Calculated properties

Within r²SCAN, Fe4NiPt4 intermetallic (space group #139) is found to have a colour parameter L* of 82, a CIELAB a* (+ red, − green) of -1, a b* of 0.00 and a CIE 1976 a,b chroma of 1.

TiTaSn intermetallic (space group #139) was studied in r²SCAN, where its colour parameter L* equals 74, its CIELAB a* (+ red, − green) equals 1, its b* equals 4 and its CIE 1976 a,b chroma equals 4.

NbRhZn2 intermetallic (space group #216) was studied in r²SCAN, where its colour parameter L* equals 84, its CIELAB a* (+ red, − green) equals 2, its b* equals 6 and its CIE 1976 a,b chroma equals 7.

MgZn2Al2 intermetallic (space group #139) was studied in r²SCAN, where its colour parameter L* equals 87, its CIELAB a* (+ red, − green) equals 2, its b* equals -6 and its CIE 1976 a,b chroma equals 6.

Within r²SCAN, LaMgPd2Ge2 (space group P-3m1) is found to have a colour parameter L* of 67, a CIELAB a* (+ red, − green) of 0.00, a b* of 0.00 and a CIE 1976 a,b chroma of 0.00.

Within r²SCAN, TaNb4W3 intermetallic (space group #53) is found to have a colour parameter L* of 80, a CIELAB a* (+ red, − green) of 0.00, a b* of 2 and a CIE 1976 a,b chroma of 2.

Ce2EuS2F4 (space group I4/mmm) was studied in r²SCAN, where its colour parameter L* equals 45, its CIELAB a* (+ red, − green) equals -1, its b* equals -6 and its CIE 1976 a,b chroma equals 6.

Y6CS5 (space group #12) was studied in r²SCAN, where its colour parameter L* equals 57, its CIELAB a* (+ red, − green) equals 40, its b* equals 17 and its CIE 1976 a,b chroma equals 44.

Within r²SCAN, Ta5W4Zn intermetallic (space group #123) is found to have a colour parameter L* of 79, a CIELAB a* (+ red, − green) of 0.00, a b* of 4 and a CIE 1976 a,b chroma of 4.

Within r²SCAN, LaAuAs (space group P3m1) is found to have a colour parameter L* of 73, a CIELAB a* (+ red, − green) of 0.00, a b* of 6 and a CIE 1976 a,b chroma of 6.

Within r²SCAN, ScMg14Zn intermetallic (space group #123) is found to have a colour parameter L* of 94, a CIELAB a* (+ red, − green) of -1, a b* of 1 and a CIE 1976 a,b chroma of 1.

Within r²SCAN, MgPtAuIn intermetallic (space group #216) is found to have a colour parameter L* of 86, a CIELAB a* (+ red, − green) of -6, a b* of -2 and a CIE 1976 a,b chroma of 7.

Within r²SCAN, Ho2Pd2Pb intermetallic (space group #127) is found to have a colour parameter L* of 77, a CIELAB a* (+ red, − green) of 2, a b* of -1 and a CIE 1976 a,b chroma of 2.

Within r²SCAN, BaPt2CuZn4 (space group R-3m) is found to have a colour parameter L* of 86, a CIELAB a* (+ red, − green) of 0.00, a b* of 10 and a CIE 1976 a,b chroma of 10.

Hf2VAl intermetallic (space group #123) was studied in r²SCAN, where its colour parameter L* equals 77, its CIELAB a* (+ red, − green) equals 0.00, its b* equals -2 and its CIE 1976 a,b chroma equals 2.

filled skutterudite NdOs4As12 was studied in r²SCAN, where its colour parameter L* equals 72, its CIELAB a* (+ red, − green) equals 2, its b* equals -3 and its CIE 1976 a,b chroma equals 3.